First-principles data

| Crystal | Space group | Case | Method | Remark | Result |
|---|---|---|---|---|---|
| HCl adsorbed on Si-terminated PtSi(011) (axes b < a < c) with 7.6 Pt per nm² adsorbed beforehand | - | surface cell area 1.58 nm² | rev-vdW-DF2 | an adsorbed state may be short-lived; the layer has a lower arrangement that the search missed | q_Bader(ads) -0.01 e; adsorption-induced work function change -0.02 eV; highest harmonic vibrational frequency of the adsorbate 1702 cm^-1 |
| carbon | No. 227 | Si_C-Vac_C, charge 0, spin 1, about D3d symmetry, nucleus: C with 4 C at 1.53 to 1.55 Å, 2.46 Å from the atom with the most spin, mean of 12 alike | DD-PBE0 on HSE06 geometries | - | isotropic ¹³C hyperfine coupling constant 3.80 MHz; dipolar ¹³C hyperfine coupling constant T (A∥ = a_iso + 2T) 1.38 MHz; Voronoi atomic spin population ρ 0.018 electrons |
| a-InGaZnO4 (low density, 4.75 g/cc) | - | O atom (neighbours Ga at 1.85 Å (which has 4 O), Ga at 1.88 Å (4 O), In at 2.20 Å (6 O)), sample 6, generated by quenching, no defect introduced, smeared by 1 eV, energy axis anchored to the peak position measured for ZnO | r2SCAN with half a core hole | not checked against measurements; a learned potential made the glass | O K-edge absorption cross section at the 1st of 2 peaks 1.21 Mb; σ_peak (O K-edge, 2nd of 2 peaks) 1.14 Mb |
| α-cristobalite SiO2(101) slab with 4.9 single Si–OH groups per square nanometer of surface | - | reaction Si-O-H* + ZrCl4 → Si-O-ZrCl3* + HCl (next cycle's ligand exchange; following O-H* + SiCl4 → O-SiCl3* + HCl and then O-SiCl3* + H2O → O-SiCl2(OH)* + HCl and then O-SiCl2(OH)* + H2O → O-SiCl(OH)2* + HCl and then O-SiCl(OH)2* + H2O → O-Si(OH)3* + HCl; the grafted Si is bonded to one O of the surface), 1.63 nm² supercell | HSE06-D3(BJ)//r2SCAN+rVV10 with a ωB97M-V cluster correction | r2SCAN+rVV10 missed its lab check on barriers | E_act (adsorbed reactants → TS) 0.97 eV; ΔE‡ relative to separated reactants -0.69 eV; back-reaction barrier from the surface-bound products 0.38 eV; maximum rise in energy from any state to a later one on the full reaction and desorption profile 0.97 eV |
| CCHCHCHCC* dissociation into CCHCHCHC* and C* on Rh(100) | - | - | r2SCAN+rVV10//rev-vdW-DF2 | not checked against measurements | reaction energy at infinite separation of the adsorbed species -0.82 eV |
| aqueous In(OH)2(H2O)-AsH2 + OH⁻ reaction (In–As cleavage, InAs cluster model) | - | microsolvated by 2 additional H2O, c(etchant) = 1 mol/L, bond hydrolysis | PBE0-D3(BJ)/SMD//B3LYP-D4 | this method missed its lab check; the change with temperature is unreliable; the metal has fewer neighbors than in many solids, so may react far more easily than its film; the metal may hold too few waters; ωB97M-V's barriers on metals are below measured ones | log10 of the per-bond transition state theory rate in s⁻¹ at 80 °C in 1 M etchant -4.5 |
| β-gallia | No. 12 | Te_O center, charge +1, spin 1/2, on the O site with 3 Ga at a mean 1.91 Å, about Cs symmetry, nucleus: Te with 4 Ga at 2.51 to 3.11 Å and 2 O at 2.74 Å, part of the defect and with the most spin | PBEsol on HSE06 geometries | this charge is never the stable one; the isotropic part lacks core polarization; in a test radical the isotropic part was over 25% off the all-electron value | isotropic ¹²⁵Te hyperfine coupling a -488 MHz; anisotropic ¹²⁵Te hyperfine constant b (A∥ = a + 2b) -719 MHz |
| the reaction NbI5* → NbI4* + I* on Si-terminated NbSi2(10-12) precovered with 13.7 Si per nm² | - | 1.53 nm² cell | optB88-vdW//rev-vdW-DF2 | the same calculation in rev-vdW-DF2 missed its lab check on clean surfaces' barriers; the layer has a lower arrangement that the search missed; the barrier may be too high, as the path starts above the reactants' lowest state; no saddle was found on the path | top of the proposed energy profile, with the gas-phase reactant as the zero of energy -2.36 eV; change in peak energy of the proposed reaction pathway from the clean surface, both referenced to the gas phase 0.88 eV |
| regular Ge-Ge bond with 2 added F in the interfacial region of GeO2 on Ge(001) | - | z = 1.1 Å into Ge, with z = 0 at interface 1 | HSE06 | one site in one model; one charge is only metastable; includes a wider rearrangement of the stack; this method missed its lab check | (+2/+1) charge transition level above the Ge VBM -0.10 eV; (+2/0) charge transition level above the Ge VBM -0.62 eV; (+1/0) charge transition level above the Ge VBM -1.13 eV |
| single Au adatom at a type-A step edge (square microfacet) of Zn(0001) | - | - | transition-state theory on RPBE with r2SCAN+rVV10's prefactor | the same calculation in r2SCAN+rVV10 missed its lab check on barriers | intralayer hop rate per path on the terrace, 25 °C 9.9e+09 s⁻¹; intralayer hop rate per path on the terrace, 100 °C 2.6e+10 s⁻¹ |
| rock-salt magnesia | - | Ti_Mg-Vac_Mg, charge +1, spin 1/2, about Cs symmetry, nucleus: Mg with 6 O at 2.01 to 2.23 Å, 2.23 Å from the atom with the most spin | HSE06 | HSE06, which gave the structure, may spread the hole too far; the isotropic part lacks core polarization | principal value of A(²⁵Mg) with the lowest magnitude 4.02 MHz; principal value of A(²⁵Mg) with the second-largest magnitude 6.40 MHz; largest-magnitude principal value of the ²⁵Mg hyperfine tensor 6.40 MHz |
| TiSi2 | Fddd | Cd migration by the interstitial mechanism, axes a < b < c | r2SCAN | not checked against measurements | E_m along [100] 0.93 eV; activation energy for migration in three dimensions 1.11 eV; highest saddle-point energy along the Cd diffusion path relative to bulk Cd 5.30 eV |